LAK on r²SCAN geometries predicts that an O atom (bonded to 1 In, 1 Ga and 1 Zn at 1.84 to 2.08 Å) in amorphous InGaZnO4 (cooled at 270 K/ps) (defect-free, quenched sample 8) (remark: such values missed their lab check; a learned potential made the glass) has a ¹⁷O NMR quadrupolar coupling parameter C_Q of 4.04 MHz.